Simulation summary

| crystal | case | functional | remark | stretched Al-C bond length in the TS geometry (bond breaking) [Å] | transition-state net Bader charge of the adsorbate [e] | zero-point energy correction to the forward activation energy [eV] |
|---|---|---|---|---|---|---|
| reaction Al(CH3)3* → Al(CH3)2* + CH3* on Al/Ni-terminated NiAl(110) precovered with 7.5 CH3 per nm² | slab area 0.94 × 10⁻¹⁴ cm² per cell | rev-vdW-DF2 | the barrier may be too high, as the path starts above the reactants' lowest state; the saddle has no imaginary mode on a rigid slab | 2.19 | -0.18 | 0.05 |